SrLaYBiSe6 (P21/c)
functional: DFT-r2SCAN
mass density: 5.96 g/cm³
atomization energy per atom: 4.45 eV per atom

BaCo₂O₅Ru (P6₃mc)
functional: r²SCAN+U
heat of formation: -1.68 eV per atom

InPa₂Sb (I4/mmm)
functional: DFT-r2SCAN
net magnetization: 0.71 Bohr magnetons per atom

(101̄2)-oriented AlNZr₂ surface (P6₃/mmc)
functional: DFT-r2SCAN
WF: 3.39 eV

platinum monoboride (P6₃/mmc)
functional: DFT-r2SCAN
net magnetization: 0.00 Bohr magnetons per atom

Hf₃Tc₄W₂Zn (P4/mmm)
functional: a learned potential, quasi-harmonic to first order, on a structure that the potential relaxed and DFT didn't
linear thermal expansion coefficient α_c at 300 K calculated with a machine learning interatomic potential: 7.9 ppm/K

AlMnMoTi (F4̄3m)
functional: DFT-r2SCAN
highest magnetic moment on any atom: 3.35 μB
J_s: 0.43 T
modulus of the electron spin polarization P(E_F): 27 %
ferromagnetic stabilization energy relative to the lowest competing magnetic order: 23.8 meV per magnetic atom

Mn2Co3 (R-3m), (01-15) surface
functional: DFT-r2SCAN
WF: 4.60 eV

Cu₃Ru₃Ti₄ (R3̄m)
functional: DFT-r2SCAN
computed electronic band gap: 0.00 eV

Rh₃Te₈ (P2/m)
functional: DFT-r2SCAN
mass density: 7.79 g/cm³
decomposition energy ΔE_d (compound minus competing phases): 12 meV/atom
atomization energy per atom: 3.52 eV per atom
DOS(E_F): 0.43 per eV per atom

paramelaconite (Cu₄O₃)
functional: r²SCAN+U+rVV10
G-modulus: 20 GPa
modulus of elasticity: 57 GPa

FGaPt₂Se₅ (P3̄m1)
functional: r²SCAN+rVV10
computed electronic band gap: 0.17 eV

Te₂V₃ (I4/mmm)
functional: r²SCAN+rVV10
V/N: 19.8 Å^3/atom

Nb5Ru4B (P21/m)
functional: DFT-r2SCAN
net magnetization: 0.00 Bohr magnetons per atom

copper(I) sulfide (Cmc2₁)
functional: DFT-r2SCAN
net magnetization: 0.00 Bohr magnetons per atom

Mn₂O₇Sc₂ (Fd3̄m)
functional: DFT-HSE06
V/N: 9.9 Å^3/atom

RhS₃Ti (P2₁/c)
functional: r²SCAN+rVV10
highest magnetic moment on any atom: 0.33 μB
J_s: 0.00 T
modulus of the electron spin polarization P(E_F): 0.00 %
ferromagnetic stabilization energy relative to the lowest competing magnetic order: -7 meV per magnetic atom

Si3PCl (Pmn21)
functional: r²SCAN+rVV10
decomposition energy ΔE_d (compound minus competing phases): 49 meV/atom

CrGe₂Zr (C2/c), treated as non-magnetic
functional: DFT-r2SCAN
mass density: 7.24 g/cm³
atomization energy per atom: 4.53 eV per atom
DOS(E_F): 0.727 per eV per atom

CuInTe₄Zr (P4/nmm)
functional: r²SCAN+rVV10
heat of formation: -0.36 eV per atom

MoN₆Zr₃ (Cmcm)
functional: DFT-r2SCAN
heat of formation: -1.03 eV per atom

Lu2NiFeO6 (P21/c)
functional: r²SCAN+U
mass density: 8.73 g/cm³
DOS(E_F): 0.126 per eV per atom

CoB (R-3m), (01-12) surface, no spin
functional: DFT-r2SCAN
WF: 5.07 eV

PmP2O6Br (P21/c)
functional: r²SCAN+rVV10
remark: 4f levels left out
computed minimum direct band gap: 5.21 eV